Computed values

Q: What does B3LYP-D4/C-PCM with 12 explicit outer waters give for [Cr(NH3)2(H2O)4]³⁺(aq) (spin-3/2 octahedral complex)?
A: The mean bond length from Cr to ammonia is 2.069 Å, the mean bond length from Cr to water is 2.007 Å, the number of hydrogen bonds donated to the outer waters is 9 and the number of hydrogen bonds accepted from the outer waters is 1.